Calculated properties

crystal  symmetry  theory  minimum cobalt–oxygen bond distance d_min [Å]  minimum lithium–fluorine bond distance d_min [Å]
Co1 F3 Li2 O1  #76  r²SCAN+U  1.77  1.88